First-principles data

formula	theory	remark	result
reaction Rh(EtCp)(CO)* → Rh(CO)* + (EtCp)* on Rh(111)	harmonic transition-state theory on optB88-vdW//rev-vdW-DF2	the same calculation in rev-vdW-DF2 missed its lab check on barriers; DFT didn't follow the whole path	log10 of the forward rate constant in s⁻¹ (200 °C) 6.5; log10 of the forward rate constant in s⁻¹ (300 °C) 7.6; log10 of the forward rate constant in s⁻¹ (400 °C) 8.4; log10 of the backward rate constant in s⁻¹ (300 °C, per site at unit coverages) 8.1
reaction MoH2Cp2* → MoHCp2* + H* on Mo(321)	harmonic transition-state theory on optB88-vdW//rev-vdW-DF2	the same calculation in rev-vdW-DF2 missed its lab check on barriers; the barrier may be too low, as DFT didn't follow the whole path; it probably has a faster way to split	log10 of the forward rate constant in s⁻¹ (200 °C) 11.9; log10 of the forward rate constant in s⁻¹ (300 °C) 12.1; log10 of the forward rate constant in s⁻¹ (400 °C) 12.2; log10 of the backward rate constant in s⁻¹ (300 °C, per site at unit coverages) 2.8; log10 of the reaction probability per collision from the gas (300 °C) 0.0
CCHCO* dissociation into CHC* and CO* on Ru(0001)	harmonic transition-state theory on r2SCAN+rVV10//rev-vdW-DF2	the same calculation in rev-vdW-DF2 missed its lab check on barriers	log10 of the forward rate constant in s⁻¹ (200 °C) 4.8; log10 of the forward rate constant in s⁻¹ (300 °C) 6.4; log10 of the forward rate constant in s⁻¹ (400 °C) 7.6; log10 of the backward rate constant in s⁻¹ (300 °C, per site at unit coverages) -0.8